Simulation summary

Rb2KAt3 (space group P-3m1) by PBEsol → CBM effective mass 0.26 m_0
hexagonal diamond silicon (space group No. 194), Cu at a substitutional site, 1 of 72 replaced by SevenNet-0 (machine-learned potential) → energy of substitution 0.8 eV
KNOF2 (space group No. 62), (100) facet, film thickness 3.4 Å by r2SCAN → calculated band gap 4.2 eV
SrLaGa2 (space group No. 2), neutral Sr interstitial, 32-atom supercell by HSE03 → electronic density of states near the Fermi level (within about 0.4 eV) 0.567 states/eV per atom
Sc5Al3 (space group I4/mmm), (100) surface, 8.7 Å film by LDA → vacuum work function 3.5 eV
Rb2BaCd2Se2S2 (space group Cm) by r2SCAN (remark: doubtful) → harmonic mean of the directional hole effective masses 1.090 m_0
Hf5TaC6, (010) thin film, t_film ≈ 15 Å, surface ∥ parent {110}_cubic, outermost C → B by r2SCAN → vacuum work function 4.2 eV
TiNi4P2 (space group No. 136) by HSE06 → electronic density of states near the Fermi level (within about 0.4 eV) 0.537 states/eV per atom